HSE06 on r2SCAN geometries gives an In atom (neighbours O at 2.12, 2.13, 2.14, 2.17 and 2.20 Å; nearest metal In at 3.23 Å; 3.73 Å from the defect) at an O vacancy (charge +1; the missing O was bonded to 2 Ga and 1 Zn; nearest metals Ga at 1.8 Å, Zn at 2.1 Å, Ga at 2.5 Å, In at 3.4 Å and In at 3.7 Å) in low-density amorphous structure of InGaZnO4 at 5.24 grams per cubic centimetre (remark: not checked against measurements; a learned potential made the glass; this method's Ga and In couplings were 30 to 70% too small in two measured radicals; the isotropic part lacks core polarization; this form is never the stable one in HSE06) an isotropic ¹¹⁵In hyperfine coupling of 41.9 MHz, a principal ¹¹⁵In hyperfine value (smallest in size) of 40.3 MHz, a principal ¹¹⁵In hyperfine value (middle in size) of 40.9 MHz and a principal ¹¹⁵In hyperfine value (largest in size) of 44.5 MHz.